First-principles data

Task: estimate the OFR2 result for Ti_Hf in HfNiCuIn [F-43m] (1 in every 8 substituted) (remark: doubtful: it includes the strain energy of another functional's geometry).
Answer: substitution energy E_sub 0.30 eV

Task: estimate the MACE-MPA-0 (machine-learned potential) result for Ti_Nb in NbSn5 [Pmma] (1 in every 4 substituted) (remark: doubtful: it relaxed to a cell whose proportions differ from the given one's by over 8%).
Answer: substitution energy E_sub -0.49 eV

Q: What does HSE06 hybrid DFT give for Cu substituting for Pt in Pt6Pd2B [Fm-3m] (1 in 24) (remark: doubtful: it includes the strain energy of another functional's geometry)?
A: The substitution energy E_sub is -0.53 eV.

Q: What does HSE06 hybrid DFT give for Li_Pd in Mg4Pd3 [R-3] (1 in every 12 substituted)?
A: The substitution energy E_sub is 1.39 eV.